Simulation summary

Calculations on S on As's site next to Zn on Ga's site in CuAu-I ordered InGaAs2 [P-4m2] (an ordered alloy) with r2SCAN yield a binding energy of the complex for (S(As)-Zn(Ga)) (q = 0) formed from S(As) (q = +1) + Zn(Ga) (q = -1) (positive if bound) of 0.50 eV.
Calculations on O incorporated on the N sublattice neighboring C incorporated on the Si sublattice (ON–CSi) in β-Si3N4 [P63/m] with HSE06 (remark: some electrons of C_Si–O_N(-3) may be the host's own; the host may rearrange around O_N(-1)) yield a binding energy of the complex for (C(Si)-O(N)) (q = -3) formed from C(Si) (q = -2) + O(N) (q = -1) (positive if bound) of 1.42 eV.